Computed values

| formula | space group | case | theory | remark | result |
|---|---|---|---|---|---|
| trigonal ordered HgS₀.₅Se₀.₅ | No. 156 | +2.4% biaxial strain in the (0001) plane, other dimensions held | MACE-MPA-0 (machine-learned potential) | - | strain energy Es 9.541 meV atom⁻¹; average in-plane stress (tensile positive) 2.104 GPa |
| tetragonal lead titanate | No. 99 | +0.8% uniaxial strain along [001] | revPBE | - | strain energy Es -0.003 meV atom⁻¹; uniaxial stress σ (positive in tension) 0.271 GPa |
| altaite (lead telluride) | - | -1.2% uniaxial strain along [001] | DFT-LDA | - | strain energy Es 2.159 meV atom⁻¹; uniaxial stress σ (positive in tension) -1.791 GPa |
| tetragonal dinickel boride | No. 140 | -1% biaxial strain in the (110) plane | PET-OMat-S (machine-learned potential) | - | strain energy Es 2.409 meV atom⁻¹; average in-plane stress (tensile positive) -4.484 GPa |
| cubic ordered Ge₀.₁₂₅Si₀.₈₇₅ | No. 215 | -3.6% biaxial strain in the (001) plane, other dimensions held | GFN1-xTB (tight binding) | - | strain energy Es 38.00 meV atom⁻¹; average in-plane stress (tensile positive) -8.315 GPa |
| β′-MoO3 | P21/c | -1% biaxial strain in the (001) plane | MACE-MPA-0 (machine-learned potential) | doubtful | strain energy Es 0.587 meV atom⁻¹; average in-plane stress (tensile positive) -0.653 GPa |
| TlIn3SbBi3 | Amm2 | +3% biaxial strain in the (001) plane | DFT (PBE) | doubtful | strain energy Es 8.256 meV atom⁻¹ |
| orthorhombic ordered Ge₀.₂₅Si₀.₇₅O₂ | No. 71 | +4.5% shear strain between [010] and [100] | DFT (PBEsol) | - | strain energy Es 11.78 meV atom⁻¹; shear stress σs 10.15 GPa |